Compound & Space group & System & Functional & Remark & Result \\
\hline
niobium(III) nitride (NbN) & P$\bar{6}$m2 & Fe interstitial & optB86b-vdW on r2SCAN geometries & not checked against measurements & E$_{sol}$(Fe) vs. bulk Fe 6.23 eV \\
In in place of one Mo atom 1.2 Å below the Si-terminated hexagonal MoSi2(10-11) surface & - & In relaxes off the site & RPBE on rescaled rev-vdW-DF2 geometries & the same calculation in rev-vdW-DF2 missed its lab check on pure metals & ΔE$_{sub}$ (In from InH$_{3}$(g) − 3/2 H$_{2}$(g), Mo to Mo(s)) -0.21 eV; E$_{seg}$ (vs. equivalent site 4.6 Å deep, negative when this site is preferred) -3.17 eV \\
InAl$_{3}$P$_{4}$ & P$\bar{4}$3m & Ge-for-P substitution, ordered alloy & G0W0 from r2SCAN + r2SCAN relaxation energies & the host's gap may be too narrow; not converged with the cell's size; not checked against measurements & (+1/0) donor level above the valence band 0.43 eV; (0/−1) acceptor level above the valence band 0.90 eV \\
h-boron nitride & P6$_{3}$/mmc & H interstitial, overall spin moment 0 μB when the defect charge is +1, 1 μB when it is 0 & DFT-HSE06 & one charge is never the lowest (negative U) & configuration coordinate displacement ΔQ for the +1/0 transition 2.08 amu^½ Å; max. atomic displacement, +1/0 0.57 angstrom \\
C-type lanthanum sesquioxide & - & Ag interstitial & DFT-r2SCAN & the spin is unsure; a lower state may be missing & number of unpaired electrons in the +2 charge state 1; number of unpaired electrons in the +1 charge state 0.0; number of unpaired electrons in the -1 charge state 0.0; local magnetic moment on the Ag atom in charge state +2, within its PAW sphere 0.28 Bohr magnetons \\
titanium (Ti) & P6$_{3}$/mmc & free-standing [2$\bar{1}$$\bar{1}$0] nanowire (d = 0.61 nm), 5 atoms/cell & DFT-r2SCAN & not checked against measurements; partly reconstructed from the ideal cut; magnetic here, unlike the bulk, perhaps spuriously & excess energy with respect to bulk at 0 K 1.520 eV/atom; effective surface energy γ$_{eff}$ at 0 K (excess energy per nominal area) 2.15 J m-2 \\
amorphous indium gallium zinc oxide with an atomic ratio of In:Ga:Zn = 2:1:3 & - & Zn atom (bonded to 5 O at 1.94 to 2.22 Å), defect-free, melt-quenched sample 5 & LAK on r2SCAN geometries & such values missed their lab check; a learned potential made the glass & ⁶⁷Zn quadrupolar coupling constant C_Q -23.7 MHz \\
(Er, F) co-doped anatase TiO$_{2}$ (1 Er_Ti + 1 F_O in 16 f.u.) & - & lowest-energy configuration found, zero stress, space group Pm, axes of the ideal anatase cell with a ≤ b & DFT-PBEsol & the same calculation in PBEsol on the r2SCAN+rVV10 structure missed its lab check & aa component of the electronic dielectric tensor 6.30; clamped-ion permittivity along the b axis 6.48; optical permittivity ε$_{∞}$ along c 5.93 \\
amorphous In-Zn oxide (In:Zn = 1:2) & - & In atom (bonded to 4 O and 1 H; to 5 O without the defect; 1.84 Å from the defect) at an O vacancy with one H 2.6 Å away (charge -1; as H on metal; the missing O was bonded to 2 In and 1 Zn; the metals nearest to the vacant site are Zn at 1.7 Å, In at 1.7 Å, In at 1.9 Å, In at 3.2 Å and Zn at 3.7 Å) & DFT-r2SCAN & such values missed their lab check, which had only other elements; a learned potential made the glass; metals trap two of the electrons, and in HSE06 such forms are almost never as stable as charge +1 & ¹¹⁵In C_Q -188 MHz; quadrupolar asymmetry 0.55 \\
CH$_{3}$N(CH$_{3}$)CHCH* → CH$_{3}$N(CH$_{2}$)CHCH* + H* on Co/Si-terminated CoSi$_{2}$(110) & - & - & rev-vdW-DF2 & - & d(C–H) at the transition state for the bond being cleaved 1.57 angstrom; ν$_{imag}$ of the transition state (magnitude, slab frozen) 974 cm-1; net charge on the adsorbate at the saddle point (Bader partitioning) -0.73 e; ΔE$_{ZPE}$‡ for the forward reaction -0.15 eV \\
bare GaP(110) & - & etch step *Ga + *PH2 + HBr(g) → *Ga-Br + PH3(g) (HBr turning PH2 into PH3; once the site has reacted with 2 HBr), 1.25 nm² cell & RPBE//r2SCAN+rVV10 & not checked against measurements; a higher saddle may lie on the way; the saddle covers only a later part of the step; the saddle covers only part of the step & reverse barrier height referenced to the adsorbed products 0.68 eV \\
diamond-cubic germanium & - & pair made of substitutional Al and the Li interstitial, at the measured lattice, charge 0, C3v symmetry, local vibrational mode: the 3rd highest of 4, 2-fold degenerate & DFT-r2SCAN & - & fraction of the mode's kinetic energy on a Ge atom 2.55 Å from the defect's Li atom (smaller fraction of 2 such atoms) 0.02 \\
Ga$_{3}$AlP$_{4}$ & P$\bar{4}$3m & Ir-for-Al substitution, ordered alloy & r2SCAN with HSE06 band edges & spin-orbit coupling matters here, and is left out; less sure for a partly filled d or f shell; a charge may not be stable & (−1/−2) double acceptor level above the valence band 2.08 eV; (−1/−2) double acceptor level below the conduction band 0.21 eV \\
PtSSe (Se-Pt-S from the bottom) on ZrS$_{2}$ bilayer in AbC BcA stacking & - & stacking order: bottom → top, anions: uppercase, in-plane lattices: strained to match & rev-vdW-DF2 with spin-orbit coupling & not checked against measurements & VBM relative to the vacuum level above (at 0.41 of the way from Γ to K) -6.429 eV; fraction of the VBM state localized on layer 1 from the bottom 1 %; fraction of the VBM state localized on layer 2 from the bottom 99 %; M-point conduction-band minimum (CBM) measured from the upper-surface vacuum level -6.116 eV; contribution of layer 1 from the bottom to the conduction band minimum 99 %; contribution of layer 2 from the bottom to the conduction band minimum 1 % \\
a-In-Ga-O (cation ratio In:Ga = 1:1) & - & O atom (bonded to 1 In and 2 Ga; 3.95 Å from the defect) at interstitial H (charge +1; as a hydroxyl; nearest metals In at 2.5 Å, Ga at 2.5 Å, Ga at 2.7 Å, Ga at 3.1 Å and Ga at 3.1 Å) & DFT-r2SCAN & such values missed their lab check; a learned potential made the glass; includes a lasting rearrangement of the glass & ¹⁷O quadrupolar coupling constant C_Q 5.06 MHz; quadrupolar asymmetry 0.35 \\
zinc blende GaN with Sr on 4.17% of the cation sites and Zr on 4.17% of the cation sites & - & stress-free, one quasi-random Ga44Sr2Zr2N48 cell & DFT-PBEsol & the same calculation in HSE06 missed its lab check & computed band-gap energy (counting any defect levels) 1.05 eV \\